Calculated properties

We ran r2SCAN on the (103) surface of inverse spinel CuGa2O4 (Imma) and found that its surface energy is 1.38 J/m².
We ran r2SCAN on the (011) surface plane of LaYCu₄ (Immm, no. 71) and found that its surface energy is 1.06 J/m².
We ran r2SCAN on the (101̄1) surface plane of YZr₂NbSnC₃ (P6₃mc, no. 186) and found that its surface energy is 1.79 J/m².
When the (111̄) surface plane of BaIr₂P₂ (C2/c, no. 15) is calculated with r2SCAN, the surface energy is 1.02 J/m².
We ran r2SCAN on the (102) surface plane of La₁₅TcO₁₆Se₄S₈ (Pmm2, no. 25) (remark: may be polar) and found that its surface energy is 0.77 J/m².
We ran r2SCAN on the (110) surface plane of K₂HfO₃ (Cmcm, no. 63) and found that its surface energy is 0.42 J/m².
When the (101̄4) surface plane of Hf₇Ta₅N₁₈ (P3, no. 143) is calculated with r2SCAN, the surface energy is 1.70 J/m².
We ran r2SCAN on the (100) surface plane of Ca₄Sb₃ (I4̄3d, no. 220) and found that its surface energy is 0.55 J/m².
When the (210) surface plane of EuB₂O₄ (Pccn, no. 56) is calculated with r2SCAN, the surface energy is 0.63 J/m².
We ran r2SCAN on the (101) surface of NbBO4 (I41/amd) and found that its surface energy is 0.90 J/m².
When the (101̄7) surface plane of AgGa(CO₃)₂ (R3̄, no. 148) is calculated with r2SCAN+rVV10, the surface energy is 0.67 J/m².
When the (111) surface plane of Ni₂CuZn₂Si (P4/mmm, no. 123) (no spin) is calculated with PBEsol, the surface energy is 1.59 J/m².